compound & space group & method & result \\
\hline
HfZrAu$_6$ & C2/m, monoclinic & r²SCAN & bare Drude plasma energy 5.26 eV; lowest bare plasma energy over all polarisations 4.50 eV; lowest plasmon energy 11.90 eV; plasmonic figure of merit −ε′/ε″ at 633 nm 0.19; fraction of incident sunlight absorbed by an opaque specimen 41 %; visible light transmission (VLT) through a 10 nm film 36 % \\
Mg$_8$In & I4/mmm, tetragonal & r²SCAN & atomic volume 22 Å³/atom \\